| Formula | Case | Method | Remark | Result |
|---|---|---|---|---|
| the reaction SiHI3* → SiHI2* + I* on Cu(111) | - | harmonic transition-state theory on RPBE//rev-vdW-DF2 | it probably has a faster way to split; a reactant or product has no intact minimum; the reactant is unbound in this method, so this means little | 200 °C forward rate constant, log10(k/s⁻¹) 12.1; 300 °C forward rate constant, log10(k/s⁻¹) 12.2; 400 °C forward rate constant, log10(k/s⁻¹) 12.3 |
| CH3CCHC(ads) → CH2CCHC(ads) + H(ads) on the Ru(10-15) surface | - | harmonic transition-state theory on RPBE//rev-vdW-DF2 | - | 200 °C forward rate constant, log10(k/s⁻¹) 6.4; 300 °C forward rate constant, log10(k/s⁻¹) 7.4; 400 °C forward rate constant, log10(k/s⁻¹) 8.2; base-10 logarithm of the per-site reverse rate constant in s⁻¹ at 300 °C and unit coverages 7.4 |
| reaction Ir(cod)(Cp)* + O* → Ir(cod)* + cyclo[CH(O)CHCHCHCH]* on Ir(211) | cod: 1,5-cyclooctadiene | harmonic transition-state theory on rev-vdW-DF2 | this method missed its lab check on barriers; the path may rise further; a much lower path may exist; only an estimate, as no saddle converged | log10(kf/s⁻¹) at 200 °C, per site at unit coverages -4.4; log10(kf/s⁻¹) at 300 °C, per site at unit coverages -1.5; log10(kf/s⁻¹) at 400 °C, per site at unit coverages 0.6; base-10 logarithm of the per-site reverse rate constant in s⁻¹ at 300 °C and unit coverages -25.4 |
| cyclo[CCCH(O)CHCHCH]_ad + O_ad → cyclo[CCCCH(O)CHCH]_ad + OH_ad on the (321) surface of Mo | - | harmonic transition-state theory on optB88-vdW//rev-vdW-DF2 | the same calculation in rev-vdW-DF2 missed its lab check on barriers | log10(kf/s⁻¹) at 200 °C, per site at unit coverages -6.5; log10(kf/s⁻¹) at 300 °C, per site at unit coverages -3.1; log10(kf/s⁻¹) at 400 °C, per site at unit coverages -0.7; base-10 logarithm of the per-site reverse rate constant in s⁻¹ at 300 °C and unit coverages 3.7 |
| the reaction SiCl3N(CH3)2* → SiCl2N(CH3)2* + Cl* on Si-terminated hexagonal MoSi2(10-11) | - | harmonic transition-state theory on rev-vdW-DF2 | this method missed its lab check on barriers; the saddle is mainly another motion than the bond's breaking | 200 °C forward rate constant, log10(k/s⁻¹) 4.0; 300 °C forward rate constant, log10(k/s⁻¹) 5.3; 400 °C forward rate constant, log10(k/s⁻¹) 6.1; base-10 logarithm of the per-site reverse rate constant in s⁻¹ at 300 °C and unit coverages -3.2; log10 γ at 300 °C, γ = reaction probability per gas-surface collision -6.8 |
| loss of one Cl atom from adsorbed Ta(CH3)3Cl2 to the surface, forming Ta(CH3)3Cl* and Cl*, on Al-terminated Al3Ta(110) | - | harmonic transition-state theory on rev-vdW-DF2 | this method missed its lab check on barriers; an adsorbed state has a lower form, perhaps behind a barrier | 200 °C forward rate constant, log10(k/s⁻¹) 9.2; 300 °C forward rate constant, log10(k/s⁻¹) 9.7; 400 °C forward rate constant, log10(k/s⁻¹) 10.0 |
| dissociation of adsorbed CH3C(CH2)CH3 into adsorbed CH3C(CH2)CH2 and H on the Al/Rh-terminated RhAl(110) surface | - | harmonic transition-state theory on RPBE//rev-vdW-DF2 | the reactant is unbound in this method, so this means little | 200 °C forward rate constant, log10(k/s⁻¹) 5.4; 300 °C forward rate constant, log10(k/s⁻¹) 6.8; 400 °C forward rate constant, log10(k/s⁻¹) 7.8 |
| elementary step AlH(CH3)2F* + TiF3* → Al(CH3)2F* + TiHF3* on the Al-terminated (110) surface of γ-TiAl | - | harmonic transition-state theory on rev-vdW-DF2 | this method missed its lab check on barriers; a lower minimum lies just before the saddle | log10(kf/s⁻¹) at 200 °C, per site at unit coverages 13.0; log10(kf/s⁻¹) at 300 °C, per site at unit coverages 13.1; log10(kf/s⁻¹) at 400 °C, per site at unit coverages 13.1 |
| the reaction C6H6* → cyclo[CCHCHCHCHCH]* + H* on Si-terminated tetragonal WSi2(112) | - | harmonic transition-state theory on r2SCAN+rVV10//rev-vdW-DF2 | the same calculation in rev-vdW-DF2 missed its lab check on barriers | 200 °C forward rate constant, log10(k/s⁻¹) 0.5; 300 °C forward rate constant, log10(k/s⁻¹) 3.0; 400 °C forward rate constant, log10(k/s⁻¹) 4.7; base-10 logarithm of the per-site reverse rate constant in s⁻¹ at 300 °C and unit coverages -2.4; log10 γ at 300 °C, γ = reaction probability per gas-surface collision -4.8 |
| loss of one Cl atom from adsorbed SiClI2 to the surface, forming SiI2* and Cl*, on Si-terminated Mo3Si(110) | - | harmonic transition-state theory on rev-vdW-DF2 | this method missed its lab check on barriers | 200 °C forward rate constant, log10(k/s⁻¹) 6.0; 300 °C forward rate constant, log10(k/s⁻¹) 7.2; 400 °C forward rate constant, log10(k/s⁻¹) 8.0; base-10 logarithm of the per-site reverse rate constant in s⁻¹ at 300 °C and unit coverages 8.5 |
| C2H5* → CH3* + CH2* on Si-terminated NiSi2(111) | - | harmonic transition-state theory on optB88-vdW//rev-vdW-DF2 | the same calculation in rev-vdW-DF2 missed its lab check on barriers | 200 °C forward rate constant, log10(k/s⁻¹) -14.3; 300 °C forward rate constant, log10(k/s⁻¹) -9.5; 400 °C forward rate constant, log10(k/s⁻¹) -6.1; base-10 logarithm of the per-site reverse rate constant in s⁻¹ at 300 °C and unit coverages -6.1 |
| CH3Br* dissociation to CH3* + Br* over Si-terminated TiSi(210) (lattice constants b < c < a) | - | harmonic transition-state theory on rev-vdW-DF2 | this method missed its lab check on barriers | 200 °C forward rate constant, log10(k/s⁻¹) 5.0; 300 °C forward rate constant, log10(k/s⁻¹) 6.3; 400 °C forward rate constant, log10(k/s⁻¹) 7.3; base-10 logarithm of the per-site reverse rate constant in s⁻¹ at 300 °C and unit coverages -2.9; log10 γ at 300 °C, γ = reaction probability per gas-surface collision -2.3 |
| detachment of the C(CH2)CHCHCHCH ring from Rh(cyclo[C(CH2)CHCHCHCH])* on Rh(211), with both the ring and Rh remaining adsorbed | - | harmonic transition-state theory on r2SCAN+rVV10//rev-vdW-DF2 | the same calculation in rev-vdW-DF2 missed its lab check on barriers; the slab's lower magnetic state isn't used | 200 °C forward rate constant, log10(k/s⁻¹) 7.7; 300 °C forward rate constant, log10(k/s⁻¹) 8.6; 400 °C forward rate constant, log10(k/s⁻¹) 9.3; base-10 logarithm of the per-site reverse rate constant in s⁻¹ at 300 °C and unit coverages 9.7 |
| C2(ads) → 2 C(ads) on CoSi2(111) (Si termination) | - | harmonic transition-state theory on r2SCAN+rVV10//rev-vdW-DF2 | the same calculation in rev-vdW-DF2 missed its lab check on barriers; the saddle has no imaginary mode on a rigid slab; the barrier may be too low, as DFT didn't follow the whole path | 200 °C forward rate constant, log10(k/s⁻¹) -11.2; 300 °C forward rate constant, log10(k/s⁻¹) -7.0; 400 °C forward rate constant, log10(k/s⁻¹) -4.1 |